Computed values

PET-OMat-S (machine-learned potential) run on monoclinic WNi3Pt (#8) finished: E_f = -0.19 eV atom⁻¹
GGA-PBEsol run on cubic Hf2MoPt (#225) finished: E_f = -0.62 eV atom⁻¹
r2SCAN meta-GGA run on cubic Ti4IrRh3Sb4 (#215) finished: E_f = -0.95 eV atom⁻¹
GGA-PBEsol run on cubic HfAu2Al (#225) finished: E_f = -0.54 eV atom⁻¹
r2SCAN meta-GGA run on MgCuIn (I4mm) finished: E_f = -0.01 eV atom⁻¹
GGA-PBEsol run on triclinic Zn2SnSiAs2P2 (#1) finished: E_f = -0.20 eV atom⁻¹
DFT-LDA run on orthorhombic Al3N2P (#44) finished: E_f = -1.27 eV atom⁻¹
PET-OMAD-S (machine-learned potential) run on rhombohedral K3AuS2 (#167) finished: E_f = -0.97 eV atom⁻¹
r2SCAN meta-GGA run on rhombohedral Cd3Hg2S5 (#160) finished: E_f = -0.59 eV atom⁻¹
WC run on rhombohedral Cd3ZnS3Te (#160) (remark: doubtful: it includes the strain energy of another functional's geometry) finished: E_f = -0.56 eV atom⁻¹
HSE06 hybrid DFT run on rhombohedral NaLaHf2O6 (#146) finished: E_f = -3.34 eV atom⁻¹
HSE06 hybrid DFT run on Cd2Hg2SeS3 (C2) finished: E_f = -0.52 eV atom⁻¹
HSE06 hybrid DFT run on tetragonal WPtNi2 (#119) finished: E_f = -0.12 eV atom⁻¹
r2SCAN+rVV10 run on rhombohedral MgZnTe2 (#160) (remark: doubtful: it includes the strain energy of another functional's geometry) finished: E_f = -0.76 eV atom⁻¹
HSE06 hybrid DFT run on monoclinic CsNaZnS2 (#15) finished: E_f = -1.16 eV atom⁻¹
rVV10 run on orthorhombic CdSn3O4 (#38) finished: E_f = -1.30 eV atom⁻¹
OFR2 run on Zr2Ti2GeSi (P4mm) finished: E_f = -0.79 eV atom⁻¹
PET-OMAD-S (machine-learned potential) run on tetragonal AuAg2Zn (#139) finished: E_f = -0.11 eV atom⁻¹
r2SCAN meta-GGA run on hexagonal HfSc2B6 (#191) finished: E_f = -0.98 eV atom⁻¹
HSE06 hybrid DFT run on Hf3C2N (P-3m1) (remark: doubtful: it includes the strain energy of another functional's geometry) finished: E_f = -1.37 eV atom⁻¹
PET-MAD-S 1.6 (machine-learned potential) run on monoclinic Ru3Al5 (#10) finished: E_f = -0.39 eV atom⁻¹
HSE06+D3(BJ) run on trigonal HfSnS2Te2 (#156) finished: E_f = -0.77 eV atom⁻¹
DFT-LDA run on tetragonal SrZr2Pt2 (#139) finished: E_f = -0.82 eV atom⁻¹
PET-MAD-S 1.6+D3(BJ) (machine-learned potential) run on monoclinic MgCd3S2Te2 (#8) finished: E_f = -0.86 eV atom⁻¹
r2SCAN+SOC run on tetragonal PdRh2Pt (#119) finished: E_f = 0.02 eV atom⁻¹
RPA@r2SCAN run on VPd2Ni (P4/mmm) finished: E_f = -0.14 eV atom⁻¹
MACE-MPA-0 (machine-learned potential) run on Cd5SSe4 (I4/mmm) finished: E_f = -0.49 eV atom⁻¹
r2SCAN meta-GGA run on monoclinic HfZrTa2Se8 (#12) (remark: doubtful: it includes the strain energy of another functional's geometry) finished: E_f = -1.20 eV atom⁻¹
GGA-PBEsol run on monoclinic Hf4InGa (#12) finished: E_f = -0.26 eV atom⁻¹
DFT-LDA run on orthorhombic Cu3NbSe2Te2 (#35) (remark: doubtful: it includes the strain energy of another functional's geometry) finished: E_f = -0.32 eV atom⁻¹
PET-MAD-S 1.6+D3(BJ) (machine-learned potential) run on orthorhombic K5H4Cl (#71) finished: E_f = -0.71 eV atom⁻¹
vdW-DF2 run on monoclinic SrHfV2O8 (#12) finished: E_f = -3.25 eV atom⁻¹